Calculated properties

| Formula | Space group | System | Functional | Remark | d(Mn–Si) to the closest Si atom [angstrom] | k_stretch(Mn–Si) for the nearest Si [eV/Å²] | d(Mn–Si) for the 2nd–4th nearest Si atoms [angstrom] | Radial force constant kr between Mn and each of the 2nd to 4th closest neighbouring Si atoms [eV/Å²] |
|---|---|---|---|---|---|---|---|---|
| diamond cubic Si | Fd-3m | Mn on Si's site, neutral, 3 unpaired electrons | HSE06 | rough, as its electronic state depends on the k-points | 2.45 | 7.0 | 2.46 | 5.3 |